DFT results

We ran r²SCAN+rVV10 on tricarbonyl(trimethylenemethane)ruthenium adsorbed on a full inhibitor layer of ethanol (bound by EtOH + OH* → C2H5O* + H2O; 5.4 per nm²), less one molecule per cell, on a-Al2O3 with a surface OH coverage of 7.2 per nm² (1.11 nm² cell) (remark: one patch of a glass that a learned potential made; the slab has a lower form) and found that its shortest distance from the molecule's O to the surface's Al is 2.31 Å, its height of the precursor's Ru above the undisturbed layer's top heavy atom is 1.2 Å and its net Bader charge of the adsorbed molecule is -0.02 e.